Calculated properties

Compound; System; Theory; Remark; Result
amorphous In-Ga oxide (In:Ga = 2:1); "O atom (bonded to 2 In and 1 Ga; 3.78 Å from the defect) at an O vacancy (charge 0; the missing O was bonded to 2 In and 1 Ga; nearest metals In at 1.7 Å, Ga at 1.9 Å, In at 2.4 Å, In at 3.4 Å and In at 3.4 Å)"; LAK on r2SCAN geometries; "such values missed their lab check; a learned potential made the glass; it may ionize in a larger cell"; oxygen-17 quadrupolar coupling C_Q 3.40 MHz
amorphous InGaZnO4 quenched at 3 K/ps; "O atom (bonded to 2 In, 1 Ga and 1 Zn; 3.84 Å from the defect) at an O vacancy holding one H (charge -1; as H on metal; the missing O was bonded to 1 In, 1 Ga and 2 Zn; nearest metals Zn at 1.3 Å, Ga at 1.9 Å, Zn at 1.9 Å, In at 2.6 Å and Ga at 3.2 Å)"; DFT-r2SCAN; "such values missed their lab check; a learned potential made the glass; it may ionize in a larger cell; metals trap two of the electrons, and in HSE06 such forms are almost never as stable as charge +1"; "oxygen-17 quadrupolar coupling C_Q -2.17 MHz; asymmetry parameter η of the electric field gradient tensor 0.28"
α-cristobalite SiO2(101) with a single-silanol surface concentration of 4.9 × 10¹⁴ cm⁻²; "reaction O-SiCl3* + N2H4 → O-SiCl2(NHNH2)* + HCl (co-reactant's ligand exchange; following O-H* + SiCl4 → O-SiCl3* + HCl; the grafted Si is bonded to one O of the surface), 1.63 nm² surface cell"; transition-state theory on HSE06-D3(BJ)//r2SCAN+rVV10 with a ωB97M-V cluster correction; "r2SCAN+rVV10 missed its lab check on barriers; a lower path may exist; the products lie above the transition state"; log10 k for the surface reaction of the adsorbed reactant (k in s⁻¹, 400 °C) 6.7
Si2H6 on the (321) surface of molybdenum precovered with 5.4 iodine atoms per nm²; 1.11 nm² surface supercell; optB88-vdW//rev-vdW-DF2; "the same calculation in rev-vdW-DF2 missed its lab check on clean surfaces; the layer rearranges into a higher form than its reference, and a lower one may exist; an adsorbed state may be short-lived; it may split as it lands"; "binding energy to the surface (negative if bound) -0.72 eV; coverage-induced change in adsorption energy from the clean surface (positive if weaker) 1.81 eV"